DFT-HSE06 run on (0001)-oriented RhSr3N3 surface (space group P6_3/m), 7.9 Å thick finished: work function = 3.01 eV